Calculated properties

formula  system  theory  isotropic ¹⁷O hyperfine coupling a [MHz]  axial ¹⁷O hyperfine coupling b (A∥ = a + 2b) [MHz]  quadrupole coupling eQVzz/h of ¹⁷O [MHz]  net spin on the atom (in its Voronoi cell) [electrons]
α-Al<sub>2</sub>O<sub>3</sub>  Cl-for-O substitution neighboring a N-for-O substitution (ClO–NO), charge +1, spin 1/2, about C1 symmetry, nucleus: O with 4 Al at 1.86 to 2.00 Å, 2.64 Å from the atom with the most spin  DD-PBE0 on HSE06 geometries  -16.1  -6.41  2.30  0.036